DFT results

cubic Ca$_2$NF (Fd-3m, no. 227), (001) surface plane, 12.3 Å thick layer by DFT-LDA (remark: doubtful: it includes the strain energy of another functional's geometry) → surface energy 0.77 J/m²
Zr2Ni2Ag (P4/mbm), (101) surface, 8.9 Å film by EAM (force field) → surface energy 1.99 J/m²
full-Heusler SnPd$_2$Sc, (110) surface plane, 6.9 Å thick layer by HSE06 hybrid DFT (remark: doubtful: it includes the strain energy of another functional's geometry) → surface energy 1.22 J/m²
tetragonal CuGdOSe (P4/nmm, no. 129), (100) surface plane, 5.8 Å thick layer by HISS (remark: doubtful: it includes the strain energy of another functional's geometry) → surface energy 1.05 J/m²
monoclinic InAu$_4$Pd (C2/m, no. 12), (100) surface plane, 13.0 Å thick layer by r2SCAN meta-GGA → surface energy 1.03 J/m²
rhombohedral Rh$_4$FeSi$_2$ (R-3m, no. 166), (0001) surface plane, 13.3 Å thick layer by r2SCAN meta-GGA (remark: doubtful: it includes the strain energy of another functional's geometry) → surface energy 1.85 J/m²
orthorhombic BiIn$_2$Sr (Pmmn, no. 59), (100) surface plane, 4.9 Å thick layer by HSE06 hybrid DFT (remark: doubtful: it includes the strain energy of another functional's geometry) → surface energy 0.36 J/m²
hexagonal SnNi (P6$_3$/mmc, no. 194), (11-20) surface plane, 13.7 Å thick layer by DFT-LDA (remark: doubtful: it includes the strain energy of another functional's geometry) → surface energy 1.52 J/m²
La3CuO6 (P2/m), (110) surface, 6.3 Å film by r2SCAN+D3(BJ)-ATM → surface energy 0.92 J/m²
tetragonal Au$_3$V (P4/nmm, no. 129), (110) surface plane, 11.0 Å thick layer by r2SCAN meta-GGA → surface energy 1.25 J/m²
wolframite-type MgMoO4 (P2/c), (001) surface, 9.8 Å film by DFT (PBEsol) → surface energy 0.89 J/m²
rhombohedral Ca$_4$S$_3$ (R-3m, no. 166), (11-20) surface plane, 9.9 Å thick layer by DFT-LDA → surface energy 1.09 J/m²